Compound & Space group & Case & Method & Remark & Result & lab value \\
\hline
ZrTiGe$_{2}$ & P4/mmm & - & PET-OMAD-S (machine-learned potential) & - & formation energy per atom -0.62 eV atom⁻¹ & - \\
GaAlAsSb & P3m1 & under +5.4% shear between [1$\bar{1}$00] and [0001] & PW91 & - & energy difference ΔE with respect to the unstrained lattice 6.308 meV/atom; τ 1.384 GPa & - \\
Li2SrTaNbO7 & Cmmm & - & DFT-PBEsol & - & formation energy per atom -2.84 eV atom⁻¹ & - \\
Li$_{2}$RhScO$_{4}$ & P$\bar{3}$m1 & - & WC & - & electron effective mass m* 1.01 m₀ & - \\
SnPtS4 & P2/m & - & DFT (LDA) & doubtful: it includes the strain energy of another functional's geometry & formation energy per atom -0.55 eV atom⁻¹ & - \\
In$_{2}$Ga$_{2}$AlP$_{5}$ & C2 & C2 ordering & MS2 & - & electron effective mass m* 0.22 m₀ & - \\
GaAl$_{3}$O$_{6}$ & R$\bar{3}$ & under uniaxial strain of +2% in the [11$\bar{2}$0] direction, other dimensions fixed & DFT-PBE & - & ⟨d$_{NN}$⟩ 1.894 Å; shortest bond length from Al to its first coordination sphere 1.881 Å; maximum distance from Al to its first-shell neighbors 2.054 Å & - \\
Sn2GeC & P-4m2 & -2% biaxial strain in the (001) plane & DFT-PBE & - & atomic volume 22.1 Å3/atom & - \\
α-Sn & Fd$\bar{3}$m & - & DFT-PBE & - & density ρ 5.357 g/cc; ⟨d$_{NN}$⟩ 2.881 Å; lattice constant a 6.652 Å; ⟨d⟩ from the Sn site to its 4 NNs 2.881 Å & density = 5.75 g/cm³ (gray tin), a = 6.491 Å (diamond cubic, phase stable below 13.2 C) \\
2H delafossite AgCoO$_{2}$ & - & +0.75% isotropic strain within the (0001) plane & DFT-PBEsol & - & computed minimum vertical band gap 0.443 eV & - \\
Au5Ag & P2/m & +1.2% biaxial strain in the (001) plane & DFT-PBE & - & atomic volume 18.1 Å3/atom & - \\
Hf$_{3}$TiO$_{8}$ & Pmm2 & - & SevenNet-0 (machine-learned potential) & - & energy relative to the ordered Immm structure 2.252 meV/atom & - \\
CuAu-I-type MnPt & - & (001) plane strained biaxially by +3%, remaining dimensions unchanged & DFT-PBE & - & magnetic moment per atom 0.00 μB/atom & - \\
Ga$_{3}$AlN$_{4}$ & Cm & Cm-ordered, unlike-pair fraction 33% & PET-MAD-S 1.6 (machine-learned potential) & - & formation energy per atom -0.91 eV atom⁻¹ & - \\
Ba2SrV6O18 & C222 & - & PBE+U & - & magnetic moment per atom 0.00 μB/atom & - \\
WTeO$_{6}$ & P4/mmm & under 10 GPa pressure & DFT-PBEsol & - & electronic DOS in a window of about ±0.2 eV centered on the Fermi energy 0.042 states/eV per atom & - \\